Calculated properties

compound	space group	system	theory	remark	result	observed
AgInTe2	I-42d	(110) surface, 4.6 Å film	HSE06@PBE	-	calculated smallest direct gap 2.213 eV	bulk AgInTe2 (I-42d): smallest direct gap 1.12 eV (300 K, absorption)
Ag	-	slab model of the (10-10) surface, approximately 10 Å thick, with Cu on the outermost Ag sites	PW91	-	work function 4.5 eV	-
Ga2NAs	#160	-	MS2	-	density of states within about 0.4 eV of the Fermi level 0.117 states/eV per atom	-
Mg3ZnF8	#71	-	DFT (PBEsol)	-	electron effective mass 0.52 m_e	-
CuGaSSe	#24	substitutional Hg impurity at the Ga site, on 1 of 8 sublattice sites	DFT (PBE)	-	lattice constant a 5.524 Å; lattice constant b 5.551 Å; lattice constant c 11.16 Å; mean distance from the doped site to its 4 nearest neighbours 2.601 Å; change in volume per atom 1.516 %	-
Mo2SSeTe2	#8	neutral Te-site vacancy (site 4 of 4), calculated in a cell of 24 atoms	r2SCAN meta-GGA	-	calculated gap between filled and empty levels 0.000 eV	-
Bi4Te3S3	-	nanosheet	DFT (PBEsol)	doubtful	hole mass (harmonic mean over directions) 0.277 m_e	-
VW2NbS8	#25	-	PBE+D3(BJ)	doubtful: the average over energy may be far from the value at the Fermi level itself, and can even change the other way	density of states within about 0.4 eV of the Fermi level 0.437 states/eV per atom	-
(001) Ta2VC3 surface	#71	thickness t = 9.2 Å	DFT (PBE)	-	work function 4.0 eV	-
TaZrCu	I4mm	(100) surface, 4.3 Å film	DFT (PBE)	-	work function 3.5 eV	-
Fe2CoPd	#63	-	optB88-vdW	-	magnetic moment 1.8 μB/atom	-
CsKCl2	#63	-	DFT (PBEsol)	-	formation energy -2.0 eV/atom	-
(110) Sc2InN3 surface	#139	thickness t = 9.1 Å	SevenNet-0 (machine-learned potential)	-	surface energy 0.9 J/m2	-
ZnCl2	Pna21	(100) surface, 12.8 Å film	DFT (PBEsol)	-	calculated smallest direct gap 3.211 eV	-
Pt3CuAl4	#146	substitutional Co impurity at the Cu site, on 1 of 4 sublattice sites	DFT (PBEsol)	-	lattice constant a 6.827 Å; lattice constant c 8.372 Å; mean distance from the doped site to its 7 nearest neighbours 2.502 Å; change in volume per atom -0.711 %	-
Cd2Zn4S3Te3	#8	substitutional I impurity at the Te site (site 2 of 3), on 1 of 9 sublattice sites	PET-OMAD-S (machine-learned potential)	-	substitution energy 0.1 eV	-
Mo2S3Se	#31	neutral Mo-site vacancy (next to 3 S and 3 Se), 24-atom simulation cell, with respect to the elemental phases	MACE-MPA-0+D3(BJ) (machine-learned potential)	-	formation energy 4.7 eV	-
(110) CsCl-type RuAl surface	-	thickness t = 8.4 Å	DFT (PBEsol)	-	surface energy 2.5 J/m2	-
WMoTe4	#187	neutral Te-site vacancy (next to 3 Mo), 24-atom simulation cell, with respect to the elemental phases	rev-vdW-DF2	-	formation energy 2.9 eV	-
Nb2CAs MAX phase	P63/mmc	B substituting for C, 25% B	r2SCAN meta-GGA	-	density of states within about 0.4 eV of the Fermi level 0.301 states/eV per atom	-
Mo5Si3	#193	substitutional Cr impurity at the Mo site (15-fold site), on 1 of 20 sublattice sites	PET-OMat-S (machine-learned potential)	-	substitution energy 0.5 eV	-
Mg3Zn2O5	#12	-	PBE+D3(BJ)	doubtful	hole mass (harmonic mean over directions) 1.573 m_e	-
Au	Fm-3m	(111) surface, 9.3 Å film	DFT-LDA	-	density of states within about 0.2 eV of the Fermi level 0.302 states/eV per atom	-
RuFe2	#69	-	SevenNet-0 (machine-learned potential)	-	shear modulus (Hill average) 50.86 GPa; Young's modulus (Hill average) 142.0 GPa; Poisson's ratio (Hill average) 0.396; longitudinal speed of sound in a polycrystal 5.492 km/s; transverse speed of sound in a polycrystal 2.281 km/s; elastic Debye temperature 335.1 K	-
(10-10) alpha-NiS surface	#194	thickness t = 11.9 Å	DFT (PBE)	-	work function 5.4 eV	-
(11-20) CsICl2 surface	#166	thickness t = 12.0 Å	HSE06@PBE	-	ionization potential 6.5 eV	-
TaW6	C2/m	(001) surface, 7.0 Å film	DFT (PBEsol)	-	work function 4.1 eV	-
Mg2Cd2HgTeSe4	C2	-	HSE06@PBE	-	calculated smallest direct gap 1.724 eV	-
InTe	#194	nanosheet, 1 ML	PET-OMat-S+D3(BJ) (machine-learned potential)	-	cleavage energy 0.3 J/m2	-
(100) Pd2GeSi surface	#31	thickness t = 5.2 Å	DFT (PBEsol)	-	mean distance to the nearest neighbour 2.410 Å; distance between the film's outermost nuclei 3.362 Å; shortest distance between two atoms 2.368 Å	-
(11-20) Cd2AsCl surface	#156	thickness t = 9.0 Å	RPBE	-	ionization potential 5.0 eV	-
h-ZrRuP	-	substitutional As impurity at the P site (next to 3 Ru and 6 Zr), 16.7% As-doped	DFT (PBEsol)	-	density of states within about 0.4 eV of the Fermi level 0.537 states/eV per atom	-